[r2SCAN on HSE06 geometries] HfO2 [Pca21], N on O's site next to Ta on Hf's site, charge +1, spin 1/2, on the O site with 3 Hf at a mean 2.10 Å, about C1 symmetry, nucleus: O with 1 Ta at 2.14 Å and 3 Hf at 2.16 to 2.28 Å, 2.63 Å from the atom with the most spin (remark: the electron may be partly the host's own): ¹⁷O nuclear quadrupole coupling e²Qq/h = -2.58 MHz, net unpaired spin inside the atomic Voronoi polyhedron = 0.045 electrons